Computed values

According to DFT (r2SCAN), CaPdAl6 (P4/mmm) has an ab-plane electron-phonon resistivity at room temperature of 10.72 μΩ-cm, a ρph(300 K) along c of 15.68 μΩ-cm, an EPC constant λ of 0.314 and an electronic mean free path at room temperature of 13.86 nm. According to DFT (PBEsol), Ru2Rh (R32) has an ab-plane electron-phonon resistivity at room temperature of 10.73 μΩ-cm, a ρph(300 K) along c of 8.940 μΩ-cm, an EPC constant λ of 0.367 and an electronic mean free path at room temperature of 7.928 nm. At the DFT (PBEsol) level, ZrPS (P4/nmm) shows an ab-plane electron-phonon resistivity at room temperature of 23.05 μΩ-cm, a ρph(300 K) along c of 120.8 μΩ-cm, an EPC constant λ of 0.571 and an electronic mean free path at room temperature of 4.780 nm. According to DFT (PBEsol), In3Se (R-3m) has an ab-plane electron-phonon resistivity at room temperature of 28.45 μΩ-cm, a ρph(300 K) along c of 26.56 μΩ-cm, an EPC constant λ of 0.895 and an electronic mean free path at room temperature of 5.255 nm.